additional C atom in a-Ru80P20, in one cell, at the highest saddle of the easiest endless path, with nearby atoms Ru 1.87, Ru 1.91, Ru 2.09, Ru 2.16, Ru 2.26, Ru 2.36 Å away by r2SCAN (remark: a learned potential made the glass) → imaginary vibrational frequency of C in the fixed host (lowest of three modes) 198 cm⁻¹, vibrational frequency of C in the fixed host (middle of three modes) 400 cm⁻¹, vibrational frequency of C in the fixed host (highest of three modes) 877 cm⁻¹